formula, space group, system, lab value, theory, remark, result
CsBaCO3F, P-6m2, on the lattice of CsSrCO3F, -, hybrid DFT (HSE06), -, theoretical direct band gap 6.293 eV
MgHgTe2, Amm2, -, -, DFT (r2SCAN), -, me* 0.12 m₀
ZnTiPt6, P4/mmm, -, -, r2SCAN+SOC, -, electronic density of states near the Fermi level (within about 0.2 eV) 0.641 states/eV per atom
MgZr2Rh, P4mm, -, -, DFT-PBEsol, -, electronic density of states near the Fermi level (within about 0.2 eV) 0.494 states/eV per atom; Fermi-surface average of vF 4.026 10⁵ m/s; GH 53.44 GPa; Young's modulus (Voigt–Reuss–Hill average) 135.8 GPa; second-order elastic constant C11 174.9 GPa; second-order elastic constant C12 72.57 GPa
Sc3InN4, Pmmm, -, -, DFT (r2SCAN), -, GH 140.7 GPa; Young's modulus (Voigt–Reuss–Hill average) 343.6 GPa; νH 0.221; longitudinal wave velocity of the polycrystalline aggregate 8.539 km/s; vt (polycrystal) 5.113 km/s
PtTe, Cmcm, -, -, DFT (LDA), -, electronic density of states near the Fermi level (within about 0.2 eV) 0.444 states/eV per atom; Fermi-surface average of vF 7.588 10⁵ m/s
In2P2S2Te5Se, P1, +0.5% uniaxial strain along [010], -, DFT-PBEsol, doubtful, "relative permittivity εr (electronic contribution, averaged over directions) 12.26; orientationally averaged refractive index in the long-wavelength limit 3.501"
wurtzite AlAs, P63mc, -, "AlAs (cubic, F-43m): Debye temperature 417 K (300 K)", PET-OMAD-S (machine-learned potential), -, vt (polycrystal) 3.091 km/s; θD^el 361.3 K
ScHf3Zr2, P-62m, -, -, hybrid DFT (HSE06), doubtful: it includes the strain energy of another functional's geometry, formation energy from the elements -0.02 eV/atom
Sr3GeO, Imma, -, -, DFT-PBEsol, -, GH 24.32 GPa; Young's modulus (Voigt–Reuss–Hill average) 62.74 GPa; ω_max(Γ) of the simulation cell 342.0 cm⁻¹; νH 0.290; longitudinal wave velocity of the polycrystalline aggregate 4.195 km/s; vt (polycrystal) 2.283 km/s
Co3NiTe4O4, I4mm, -, -, DFT-PBEsol, -, formation energy from the elements -0.39 eV/atom
BSi2As, I-42d, -, -, DFT (r2SCAN), doubtful: the gap is so narrow that the bands may be inverted, me* 0.29 m₀
InGaS2, Pmn21, -, -, hybrid DFT (HSE06), -, theoretical direct band gap 2.648 eV
Ca3ZnO4, Pm, -, -, r2SCAN+D3(BJ)-ATM, -, static εr 10.9
LaPd2B2C, I4/mmm, -, -, DFT-PBEsol, -, atomic volume 13.1 Å^3/atom
In2Al3P5, I-4m2, on the lattice of In2Al3As5, -, r2SCAN0, -, theoretical direct band gap 2.972 eV
TaNi2Ag, P4/mmm, -, -, DFT (r2SCAN), -, atomic volume 14.1 Å^3/atom
TiTa2Mo, Fm-3m, -, -, BEEF-vdW, without LO-TO splitting, highest phonon wavenumber at q = 0 (without LO–TO splitting) 228 cm⁻¹
AuInSb2, P4mm, -, -, DFT (r2SCAN), -, electronic density of states near the Fermi level (within about 0.2 eV) 0.465 states/eV per atom
BaAuSn, P63/mmc, -0.75% biaxial strain in the (11-20) plane, -, HSEsol, -, theoretical Eg 0.00 eV
Ti2PtAl3, Cmmm, -, -, HISS, -, theoretical Eg 0.00 eV
MgBeSn2P2As2, P1, "+3% biaxial strain in the (001) plane, other dimensions held", -, hybrid DFT (HSE06), without LO-TO splitting, highest phonon wavenumber at q = 0 (without LO–TO splitting) 474 cm⁻¹
MgScPt, P21/m, -, -, rev-vdW-DF2, -, electronic density of states near the Fermi level (within about 0.4 eV) 0.600 states/eV per atom
CV2, P-3m1, +1% uniaxial strain along [0001], -, DFT-PBEsol, -, electronic density of states near the Fermi level (within about 0.2 eV) 0.513 states/eV per atom; Fermi-surface average of vF 2.090 10⁵ m/s; E(ε) − E(0) 1.344 meV atom⁻¹; stress along the uniaxial loading direction (positive for tension) 4.240 GPa